{"formula": "Pt3TeS2Se3", "sg": "P3m1", "case": "neutral vacancy on the Se sublattice (VSe) (site 1 of 3), 36-atom cell", "xc": "rVV10", "density of states within about 0.4 eV of the Fermi level [states/eV per atom]": 0.318}
{"formula": "La8SiGe7", "sg": "Cm", "xc": "r2SCAN", "density of states within about 0.4 eV of the Fermi level [states/eV per atom]": 0.745, "energy of mixing from LaGe and LaSi in the Cmcm structure [meV/atom]": 2.183}
{"formula": "Mg3Zn8Sn", "sg": "P3m1", "case": "neutral Mg-on-Zn antisite (site 2 of 4), 36-atom cell", "xc": "PBEsol", "density of states within about 0.4 eV of the Fermi level [states/eV per atom]": 0.297}
{"formula": "CoNi3B4", "sg": "Pm", "xc": "r2SCAN", "density [g/cm³]": 7.372, "mean distance to the nearest neighbour [Å]": 1.943, "lattice constant a [Å]": 3.903, "lattice constant b [Å]": 2.962, "lattice constant c [Å]": 5.421, "β of the conventional cell [°]": 90.38}